Calculated properties

| crystal | case | functional | remark | ¹⁷O quadrupole coupling constant (C_Q) [MHz] |
|---|---|---|---|---|
| InGaZnO4 with an amorphous structure | O atom (bonded to 1 In, 1 Ga and 1 Zn at 1.83 to 2.12 Å), pristine, quenched model 1 | LAK on r2SCAN geometries | such values missed their lab check; a learned potential made the glass | 4.62 |